TaV3Se8 [P-6m2]
functional: r²SCAN+rVV10
particle elongation (Gibbs–Wulff construction): 1
flatness of the minimum-surface-energy crystal shape: 4.33
largest {hkl} Wulff area fraction: 54 %
Wulff-averaged surface energy: 0.39 J m⁻²
formation energy at a particle size of 5 nm: -0.774 eV atom⁻¹

Cd3Al7B12 [P3m1]
functional: r²SCAN
particle elongation (Gibbs–Wulff construction): 1
flatness of the minimum-surface-energy crystal shape: 5.38
largest {hkl} Wulff area fraction: 72 %
Wulff-averaged surface energy: 0.62 J m⁻²

tetragonal MgCdZn$_2$Te$_4$ (magnesium cadmium zinc telluride) [I$\bar{4}$2m, tetragonal]
functional: r²SCAN+rVV10
particle elongation (Gibbs–Wulff construction): 1
flatness of the minimum-surface-energy crystal shape: 1.02
largest {hkl} Wulff area fraction: 63 %
Wulff-averaged surface energy: 0.42 J m⁻²
formation energy at a particle size of 5 nm: -0.530 eV atom⁻¹
Wulff crystal sphericity: 0.91

orthorhombic SrPtO$_3$ (strontium platinum oxide) [Pnma, orthorhombic]
functional: r²SCAN
particle elongation (Gibbs–Wulff construction): 1.01
flatness of the minimum-surface-energy crystal shape: 1.27
largest {hkl} Wulff area fraction: 30 %
Wulff-averaged surface energy: 1.25 J m⁻²
formation energy at a particle size of 5 nm: -1.602 eV atom⁻¹
Wulff crystal sphericity: 0.92

rhombohedral intermetallic Sc$_3$Ni$_8$Pt [R3m, rhombohedral]
functional: r²SCAN
particle elongation (Gibbs–Wulff construction): 1
flatness of the minimum-surface-energy crystal shape: 1.09
largest {hkl} Wulff area fraction: 22 %
Wulff-averaged surface energy: 2.02 J m⁻²
formation energy at a particle size of 5 nm: -0.287 eV atom⁻¹
Wulff crystal sphericity: 0.96

orthorhombic Y$_7$In$_3$N$_2$ (yttrium indium nitride) [Cmmm, orthorhombic]
functional: r²SCAN
particle elongation (Gibbs–Wulff construction): 1.09
flatness of the minimum-surface-energy crystal shape: 1.6
largest {hkl} Wulff area fraction: 43 %
Wulff-averaged surface energy: 0.98 J m⁻²
formation energy at a particle size of 5 nm: -0.847 eV atom⁻¹
Wulff crystal sphericity: 0.85

tetragonal Sn$_3$Te (tin telluride) [P4/mmm, tetragonal]
functional: r²SCAN+rVV10
particle elongation (Gibbs–Wulff construction): 1.02
flatness of the minimum-surface-energy crystal shape: 1
Wulff-averaged surface energy: 0.49 J m⁻²
formation energy at a particle size of 5 nm: 0.041 eV atom⁻¹
Wulff crystal sphericity: 0.93
proportion of the equilibrium crystal habit covered by {001} faces: 17 %

hexagonal Na$_2$Li$_9$Ti$_{19}$WB$_{48}$ [P6mm, hexagonal]
functional: r²SCAN
particle elongation (Gibbs–Wulff construction): 1
flatness of the minimum-surface-energy crystal shape: 11.85
largest {hkl} Wulff area fraction: 85 %
Wulff-averaged surface energy: 0.60 J m⁻²
Wulff crystal sphericity: 0.41